First-principles data

At the ωB97M-V/SMD//B3LYP-D4 level, the reaction in water in which HO2⁻ retains its O–O bond while cleaving the Si–O bond of a Si(OH)F2-OSi(OH)3 cluster used to model SiO2 (with 3 extra explicit water molecules and 1 M etchant, via an associative route) (remark: this method missed its lab check) shows a Gibbs energy barrier at 25 °C (largest rise from the reactants or any minimum reached first, even off the path) of 78.7 kJ/mol, a log10 of the Eyring rate per bond in s⁻¹ (25 °C, 1 mol/L of etchant) of -1.0 and a log10 of the second-order Eyring rate constant per bond in L mol⁻¹ s⁻¹ (25 °C, dilute limit) of 10.0.
At the CCSD(T)//ωB97X-D3(BJ) level, the gas-phase dissociative ionization e⁻ + BMe2(CH2Ph) → BMe(CH2Ph)⁺ (rearranged) + CH3 + 2 e⁻ (remark: not checked against measurements) shows a thermochemical threshold energy at 0 K of 10.12 eV.
At the DD-r2SCAN level, Nb_Hf-Si_Hf in monoclinic HfO2 (space group P21/c, no. 14) (μ_tot(q = -2) = 1 μB, μ_tot(q = -3) = 2 μB) (remark: may be a broken-symmetry spin state; the pair isn't bound at some charges; the host also self-traps holes; such values missed their lab check) shows an emission width at 0 K (hole capture at charge -3) of 0.60 eV.
At the r2SCAN+rVV10 level, the reaction P-O + H2S → P-SH + H-O of one molecule with one P-O bond in phosphosilicate glass (PSG) with P:Si = 1:8 (Si32P4O74 model) (one P–O site (1.58 Å) chosen for a low transition state, P attacked and bonded to 4 O, O leaving and bonded to 1 P and 1 Si at 143° to the bond, measured in the product) (remark: the glass is a bond-switching model) shows a distance from the attacked P to the leaving O of 3.44 Å, a distance from the attacked P to the molecule's S of 2.07 Å, a distance from the molecule's S to the transferred H of 5.43 Å and a distance from the leaving O to the transferred H of 0.97 Å.
According to r2SCAN meta-GGA, H_O (one H on an O site) in amorphous In-Sn-Zn oxide with In:Sn:Zn = 1:1:1 (defect charge -1, H bridging two Zn at 1.62 and 1.94 Å, H to nearest O 2.64 Å) (remark: a learned potential made the glass; this method's wavenumbers just missed their lab check) has a highest harmonic wavenumber of H of 1558 cm-1 and a Bader charge of H of -0.44 e.
At the r2SCAN+rVV10 level, Zr/1H-WS2 free-standing monolayer with a four-S vacancy cluster made of two adjacent empty columns (one Zr atom) (remark: this method missed its lab check; a lower state that displaces an atom of the sheet isn't counted) shows a binding energy (at its deepest site, against the free atom, positive if bound) of 6.40 eV, an energy relative to bulk Zr (at its deepest site) of -0.44 eV and an energy relative to an adatom on the pristine sheet (at its deepest site) of -4.18 eV.
According to r2SCAN+rVV10, the removal of one surface atom as NH3(g) on ZrN(100) surface carrying 19.1 adsorbed hydrogen atoms per nm², with no adsorbates beforehand (surface area of 0.84 nm² per cell) (remark: not checked against measurements; a rebuilt layer, which a real surface needn't reach; an upper bound) has a removal energy (at the easiest site found, with any ligands taken from the surface) of 1.55 eV.
At the RPBE on r2SCAN geometries level, K_W substitutional defect in amorphous W50Si20N30 (site-averaged) (remark: not checked against measurements; a learned potential made the glass; some hops differ from the host atom's; only 1 site gave a value; sites were chosen for an easy hop of the host's atom) shows a binding energy to a neighbouring W vacancy (positive if they attract) of 0.95 eV.
According to r2SCAN+rVV10 + harmonic transition-state theory on rescaled r2SCAN geometries and vibrations, diffusion of interstitial O in W2C (space group P-31m, no. 162) (slowest axis ∥ [001]) (remark: not checked against measurements; most of the impurity would be trapped at vacancies, so a measured diffusivity would be lower) has a log10 of the diffusivity in m²/s (100 °C) of -34.0, a log10 of the diffusivity in m²/s (400 °C) of -21.8, a log10 of the diffusivity in m²/s (800 °C) of -16.1, an activation energy of diffusion (Arrhenius slope at 400 °C) of 2.03 eV and a log10 of the diffusion prefactor D0 in m²/s (400 °C) of -6.6.
At the RPBE level, W (space group Pm-3n, no. 223) (A15 structure, (001)[010] shear, all other stress components relaxed) shows a true shear stress (at 1.4% shear strain) of 1.37 GPa, a true shear stress (at 3.5% shear strain) of 3.44 GPa, a true shear stress (at 7% shear strain) of 6.88 GPa, a true shear stress (at 10.5% shear strain) of 10.3 GPa, a true shear stress (at 14% shear strain) of 13.7 GPa and a true shear stress (at 17.5% shear strain) of 16.7 GPa.
At the r2SCAN+rVV10 level, a free-standing ZrO2 slab (parent phase: polar orthorhombic Pca21, orientation: (100), cation layers: 6) (polar direction c, 3 O → 2 N exchanges at a density of 1 per 26 Å² on each side) (remark: not checked against measurements) shows a mean bond length of N bound to 4 cations (at the surface) of 2.19 Å, a mean Bader charge of N bound to 4 cations (at the surface) of -1.72 e, a mean bond length of O bound to 2 cations (at the surface) of 2.02 Å and a mean Bader charge of O bound to 2 cations (at the surface) of -1.29 e.
According to GGA-PBEsol, N_Ge-Sn_Ge in diamond-cubic Ge (at the measured lattice, charge 0, C3v symmetry, local vibrational mode: the 2nd highest of 2, 2-fold degenerate) has a harmonic wavenumber (64-site cell, one k-point) of 371 cm-1.
At the LAK on r2SCAN geometries level, a Ga atom (bonded to 4 O; to 5 O without the defect; 2.18 Å from the defect) at an O vacancy with two H 4.2 and 7.2 Å away (charge +2; as one H on metal and a hydroxyl; the missing O was bonded to 3 Ga; the metals nearest to the vacant site are Ga at 1.9 Å, Ga at 2.2 Å, Ga at 2.3 Å, Ga at 3.0 Å and Ga at 3.0 Å) in amorphous In-Ga oxide (In:Ga = 1:5) (remark: such values missed their lab check; a learned potential made the glass) shows a quadrupole coupling C_Q of ⁷¹Ga of -13.7 MHz.
According to harmonic transition-state theory on r2SCAN+rVV10//rev-vdW-DF2, RuCl2(CO)3* → RuCl2(CO)2* + CO* on Al-terminated RuAl(100) with 5.6 CH3 nm⁻² preadsorbed (in-plane cell area 1.07 nm²) (remark: the same calculation in rev-vdW-DF2 missed its lab check on clean surfaces' barriers; the layer rearranges into a higher form than its reference, and a lower one may exist; may be too fast, as any rise to the separated fragments isn't counted) has a log10 of the forward rate constant in s⁻¹ (200 °C) of 2.6, a log10 of the forward rate constant in s⁻¹ (300 °C) of 4.6 and a log10 of the forward rate constant in s⁻¹ (400 °C) of 6.0.
At the RPBE//r2SCAN+rVV10 level, the reaction O-In(NMe2)2* + H2O → O-In(NMe2)(OH)* + HNMe2 (co-reactant's ligand exchange; following O-H* + In(NMe2)3 → O-In(NMe2)2* + HNMe2; the grafted In is bonded to one O and one OH of the surface) on (101) face of α-cristobalite (SiO2) bearing 4.9 single silanols (≡Si–OH) per square nanometre (in-plane supercell area of 1.63 nm²) (remark: not checked against measurements; the starting surface has a lower form) shows an adsorption energy before reaction (negative if bound) of -0.31 eV, a reaction energy (from the separated reactants to the separated products) of -0.49 eV, a reaction energy (from the separated reactants to the adsorbed products, before desorption) of -0.45 eV and a desorption energy of the gaseous product of -0.04 eV.
According to r2SCAN+rVV10, a parallel bilayer of WGe2N4 sliding from AbBcBbA BcCaCcB to AbBcBbA CaAbAaC stacking (sites lettered from the bottom, anions in capitals) (remark: not checked against measurements) has a 2D elastic constant C11 of one layer of 497.8 N/m and a 2D elastic constant C12 of one layer of 153.9 N/m.
According to GGA-PBEsol, the band of the symmetric Mo-C stretch of CH3 bonded to three Mo (one mode per cell) at the reacting site after the step AlMe2(OiPr) → AlMe(OiPr)* + Me* on bare Mo(110) (1.1 nm² cell) (remark: the product may have lower forms) has a mean length of the stretching bonds of 2.309 Å.
At the r2SCAN + Landauer transport level, Si substituting for Cu at the Σ5 (310)[001] symmetric tilt grain boundary in θ-CuAl2 (solute coverage 2.2 atoms/nm²) (remark: this method missed its lab check on pure metals' clean boundaries; may include another fault beside the boundary; the solute hardly binds there; the solute's site lies off the boundary plane; may not be converged) shows a specific resistance added to the clean boundary's of 0.127 fΩ m², a specific resistance of 0.629 fΩ m², a mean electron reflection probability of 36.8 % and a Landauer conductance per area of 0.5845 ×10¹⁵ S/m².
At the r2SCAN+rVV10 level, a shorted capacitor of wurtzite Al0.67Sc0.33N (0001) on Pt(111) and under W-ended WN(0001) (8 cation planes thick, ordered alloy with zigzag chains of the rarer cation, fcc Pt and NiAs-type WN strained to fit the film, abrupt single-domain model, polarized toward the top interface) (remark: not checked against measurements) shows an out-of-plane electric field in the film (negative if it opposes the polarization) of -1.8 MV/cm.
According to r2SCAN+rVV10, a superlattice of alternating (110) layers of perovskite SrTiO3 and SrSnO3 (bilayer period of 1 + 1 cation planes, mechanically free, symmetry P21) (remark: not checked against measurements) has an effective coordination number of Sn of 6, a largest displacement of Sn from its ideal site of 0.02 Å, a mean bond length of Ti of 1.941 Å, a shortest bond of Ti of 1.836 Å, an effective coordination number of Ti of 5.5 and a largest displacement of Ti from its ideal site of 0.15 Å.
At the binary-encounter-Bethe (BEB) theory on G0W0 levels//ωB97X-D3(BJ) level, gaseous InMe(OEt) (name: ethoxo(methyl)indium) (remark: not checked against measurements) shows a total electron-impact ionization cross section at 8 eV of 0.0570 Å², a total electron-impact ionization cross section at 10 eV of 0.414 Å², a total electron-impact ionization cross section at 12 eV of 1.16 Å², a total electron-impact ionization cross section at 15 eV of 2.76 Å², a total electron-impact ionization cross section at 20 eV of 6.15 Å² and a total electron-impact ionization cross section at 30 eV of 10.9 Å².
At the r2SCAN meta-GGA level, an In atom (bonded to 6 O; 2.83 Å from the defect) at interstitial H (charge +1; as a hydroxyl; nearest metals Ga at 2.4 Å, Ga at 2.6 Å, In at 2.8 Å, In at 3.1 Å and Zn at 3.3 Å) in amorphous InGaZnO4 of low density (5.24 g/cm³) (remark: such values missed their lab check, which had only other elements; a learned potential made the glass; includes a lasting rearrangement of the glass) shows a quadrupole coupling C_Q of ¹¹⁵In of 268 MHz and a field-gradient asymmetry η of 0.70.
According to RPBE, diffusion of the O interstitial or interstitialcy along the Σ11 (113)[1-10] symmetric tilt grain boundary in rock-salt TiN (remark: not checked against measurements) has a segregation energy from the same defect in bulk TiN (negative if bound) of -5.85 eV.
At the TASK on r2SCAN geometries level, Ta-doped ZnO (P63mc, 1.39% of Zn sites substituted, 5.9×10²⁰ cm⁻³) (ordered neutral dopants, r2SCAN lattice parameters of the pristine host, site symmetry 3m, spin-orbit coupling neglected) (remark: the same calculation in HSE06 missed its lab check; another form is close in energy, and other methods may prefer it) shows a calculated change in the band gap on doping (between the host-like band edges) of 0.378 eV.